DFT results

OH⁻ attack on a TiF3-OTi(OH)3 cluster representing TiO2 with Ti–O bond rupture in aqueous medium, 3 further explicit waters, etchant at 1 mol/L, hydrolysis by PBE0-D3(BJ)/SMD//B3LYP-D4 (remark: this method missed its lab check; no saddle was found, so a constrained structure stands in for it; includes the metal's uptake of water; the metal may hold too few waters; forms with a further bridge, which can be much lower, were left out) => Gibbs energy of the transition state relative to the separated reactants (Ti-O breaks, 25 °C) -46.4 kJ/mol
splitting of the Zn(OH)(H2O)2-OSn(OH)3 cluster at its Zn-O linkage by OH⁻ in aqueous medium (model for IGZO, ITO and other In, Ga, Zn or Sn oxides), 3 further explicit waters, etchant at 1 mol/L, hydrolysis by LC-ωPBE-D3(BJ)/SMD//B3LYP-D4 (remark: this method missed its lab check; includes the metal's uptake of water; the metal may hold too few waters; forms with a further bridge, which can be much lower, were left out) => Gibbs energy of the transition state relative to the separated reactants (Zn-O forms and Zn-O breaks, 25 °C) -78.1 kJ/mol, Gibbs energy of the product complex relative to the separated reactants (25 °C) -104.6 kJ/mol
Ge-Si bond oxidation in SiGe (modeled as a GeH(SiH3)2-SiH3 cluster) by peracetic acid (PAA) in aqueous solution, 3 further explicit waters, etchant at 1 mol/L, one-step oxidation by ωB97M-V/SMD//B3LYP-D4 (remark: this method missed its lab check) => Gibbs energy of the transition state relative to the separated reactants (Ge-O forms, Si-O forms, Ge-Si breaks, O-O breaks and 4 H transfers, 25 °C) 107.1 kJ/mol
Si–Br bond-breaking reaction of Si(SiH3)3–Br, a cluster model for Si following halogen-based etching, with OH⁻(aq), 1 further explicit water, etchant at 1 mol/L, direct path with no adduct by PBE0-D3(BJ)/SMD//B3LYP-D4 (remark: this method missed its lab check; no saddle was found, so a constrained structure stands in for it; in ωB97M-V/SMD it lies below a neighboring minimum, so is no barrier from that side; with so few waters the separated reactants lie too high, so the etchant seems too reactive) => Gibbs energy of the transition state relative to the separated reactants (Si-O forms, Si-Br breaks and H transfer, 25 °C) 31.0 kJ/mol